Formula; Space group; System; observed; Method; Remark; Result
MgAg2SiTe4; No. 121; (100) biaxial strain, ε = -3%; -; HSE06; -; lowest zone-centre optic mode frequency (negative when imaginary) 31.56 cm-1
CrCo3; No. 221; -; -; r²SCAN; without LO-TO splitting; top zone-centre optical mode 272 cm-1
IrRu; No. 141; -; -; r²SCAN; -; "ρλ perpendicular to the c-axis 3.940 10⁻¹⁶ Ω m²; out-of-plane (c-axis) ρλ product 4.325 10⁻¹⁶ Ω m²"
PbIn4P4Se; No. 160; lattice fixed to that of CdIn4P4Se; -; RS-DDH+SOC; -; calculated electronic band gap 0.85 eV
CuAlS2; No. 156; -; CuAlS2 (chalcopyrite, I-42d): band gap 3.49 eV; HSE06; -; calculated electronic band gap 0.86 eV
Cd3SnS3Te; No. 160; lattice fixed to that of Cd3ZnS3Te; -; WC; -; calculated electronic band gap 0.82 eV
Al2SiO5; No. 63; lattice fixed to that of Al2TiO5; unstrained Al2SiO5 (sillimanite, Pnma): static permittivity 11 (at 1 MHz); r²SCAN; -; low-frequency dielectric constant 24.5
AgLa2C3O9F; No. 187; -; -; HISS; -; calculated electronic band gap 5.93 eV
Sc4Cu3Ag; Im-3m; -; -; PET-OMAD-S (machine-learned potential); -; cell volume per atom 17.3 Å^3/atom
Ta3Mo5; P4/mmm; -; -; r2SCAN+D3(BJ)+SOC; -; ΔEf -0.20 eV/atom
MnPtBr6; No. 148; -; -; r2SCAN+rVV10; -; maximum local spin moment 4.566 Bohr magnetons
WTi3C4; No. 38; -; -; r²SCAN; -; ΔEf -0.24 eV/atom